* alpha-Si3N4 in P31c, -0.5% biaxial strain in the (0001) plane: GGA-PBEsol εzz (z normal to the (0001) plane) 0.294 %
* PtNi3Si4 in R3, no. 146, (0001) in-plane biaxial strain of -4.5%: GGA-PBE εzz (z normal to the (0001) plane) 6.712 %
* TaW2SnSe3S5 in P3m1, no. 156, (0001) in-plane biaxial strain of +0.8%: PBE+D3(BJ) εzz (z normal to the (0001) plane) -0.451 %
* TaWN2 in P3m1, no. 156, (0001) in-plane biaxial strain of +1.6%: GGA-PBE εzz (z normal to the (0001) plane) -1.421 %
* Mg2WB6 in P6/mmm, +1% biaxial strain in the (0001) plane: GGA-PBEsol εzz (z normal to the (0001) plane) -0.248 %
* Hf3Te4 in R-3m, no. 166, (0001) in-plane biaxial strain of +1.5%: PBE+D3(BJ) εzz (z normal to the (0001) plane) -0.616 %
* Al2SeS in P-6m2, +3% biaxial strain in the (0001) plane: PBE+D3(BJ) εzz (z normal to the (0001) plane) -1.666 %
* Tl2MnCoBr6 in P-3m1, no. 164, (0001) in-plane biaxial strain of +1.5%: GGA-PBE εzz (z normal to the (0001) plane) -0.066 %
* Cd2ZnSeTe2 in P3m1, no. 156, (0001) in-plane biaxial strain of +0.75%: GGA-PBEsol εzz (z normal to the (0001) plane) -0.584 %
* Ti6AlSiC4 in P-6m2, no. 187, (0001) in-plane biaxial strain of -1.5%: GGA-PBEsol εzz (z normal to the (0001) plane) 0.828 %
* LiFePO4 in R-3, no. 148, (0001) in-plane biaxial strain of +3%: GGA-PBE (remark: not the ground state) εzz (z normal to the (0001) plane) -1.887 %
* Ag3AsSe3 in R3c, -3% biaxial strain in the (0001) plane: GGA-PBE εzz (z normal to the (0001) plane) 6.046 %
* TaNbC in P3m1, no. 156, (0001) in-plane biaxial strain of -1.5%: GGA-PBEsol εzz (z normal to the (0001) plane) 0.877 %
* Al6P5N in P31m, no. 157, (0001) in-plane biaxial strain of +2.4%: GGA-PBEsol εzz (z normal to the (0001) plane) -1.241 %
* high quartz (SiO2), (0001) in-plane biaxial strain of -1.6%: GGA-PBEsol εzz (z normal to the (0001) plane) 1.892 %
* CdSnSbBi in R3m, +1.5% biaxial strain in the (0001) plane: GGA-PBEsol εzz (z normal to the (0001) plane) -1.298 %
* Sn5SiGe6 in P31m, no. 157, (0001) in-plane biaxial strain of +1%: GGA-PBE εzz (z normal to the (0001) plane) -0.385 %
* Au5CuSn6 in P-3m1, +1.6% biaxial strain in the (0001) plane: r²SCAN εzz (z normal to the (0001) plane) -0.935 %
* Sc2InGaO6 in R3, -1.5% biaxial strain in the (0001) plane: GGA-PBEsol εzz (z normal to the (0001) plane) 1.469 %
* Na2TaNbO6 in R3, no. 146, (0001) in-plane biaxial strain of -1%: GGA-PBE εzz (z normal to the (0001) plane) 0.594 %
* Ga4C in R-3m, -1% biaxial strain in the (0001) plane: r²SCAN εzz (z normal to the (0001) plane) 0.493 %
* MoReS3Se in P3m1, no. 156, (0001) in-plane biaxial strain of +3.6%: PBE+D3(BJ) εzz (z normal to the (0001) plane) -1.965 %
* Co5Cu in P-6m2, no. 187, (0001) in-plane biaxial strain of -3%: GGA-PBE εzz (z normal to the (0001) plane) 1.806 %
* NaAgClBr in R3m, no. 160, (0001) in-plane biaxial strain of -0.75%: GGA-PBEsol εzz (z normal to the (0001) plane) 0.973 %
* InGa3TeSe3 in P3m1, +1% biaxial strain in the (0001) plane: PBE+D3(BJ) εzz (z normal to the (0001) plane) -0.710 %
* In3AlO6 in R3, no. 146, (0001) in-plane biaxial strain of -1.6%: LDA εzz (z normal to the (0001) plane) 1.593 %
* Mo2SeTe3 in P3m1, no. 156, (0001) in-plane biaxial strain of -1%: rev-vdW-DF2 εzz (z normal to the (0001) plane) 0.550 %
* 4H-Ge in P63/mmc, +2% biaxial strain in the (0001) plane: GGA-PBEsol εzz (z normal to the (0001) plane) -0.799 %
* GeTi3O8 in R3m, +1.2% biaxial strain in the (0001) plane: GGA-PBEsol εzz (z normal to the (0001) plane) -1.459 %
* LaLuO3 in P3m1, no. 156, (0001) in-plane biaxial strain of +1%: GGA-PBE εzz (z normal to the (0001) plane) -1.219 %
* AlBN2 in R3m, -1% biaxial strain in the (0001) plane: GGA-PBEsol εzz (z normal to the (0001) plane) 0.298 %
* Zn3S2Se in P3m1, no. 156, (0001) in-plane biaxial strain of +3%: r²SCAN εzz (z normal to the (0001) plane) -1.728 %